Computed values

Calculations on a C atom (in C5HF6O2; bonded to H and 2 C) of reacted hexafluoroacetylacetone (enol) (split into C5HF6O2 (on Hf) and H (on O)) on aminated monoclinic HfO2(001), with 3.8 bridging NH2 and 3.8 bridging OH per nm² (coverage 0.95 per nm²) with r2SCAN ΔSCF on r2SCAN+rVV10 geometries (remark: not checked against measurements; the surface is metastable, as it has a lower form; other products may be lower) yield a C 1s XPS chemical shift with respect to gaseous hfacH (C bonded to H and 2 C) of -2.54 eV, an initial-state part of the C 1s shift (relative to C bonded to H and 2 C in gaseous Hhfac) of -1.33 eV and a final-state (screening) part of the C 1s shift (relative to C bonded to H and 2 C in gaseous Hhfac) of -1.21 eV. Calculations on the reaction Ga-O-H* + SiH(NMe2)3 → Ga-O-SiH(NMe2)2* + HNMe2 (next cycle's ligand exchange; following O-H* + GaMe3 → O-GaMe2* + CH4 and then O-GaMe2* + H2O → O-GaMe(OH)* + CH4 and then O-GaMe(OH)* + H2O → O-Ga(OH)2* + CH4; the grafted Ga is bonded to one O and one OH of the surface) on α-cristobalite SiO2(101) slab with 4.9 single Si–OH groups per square nanometer of surface (1.63 nm² supercell) with HSE06-D3(BJ)//r2SCAN+rVV10 with a ωB97M-V cluster correction (remark: r2SCAN+rVV10 missed its lab check on barriers; a barrierless path may exist; a higher saddle may lie on the way; a lower path may exist; the by-product is still bonded; the starting surface has a lower form) yield an activation barrier for the reverse reaction, starting from the adsorbed products of 0.58 eV.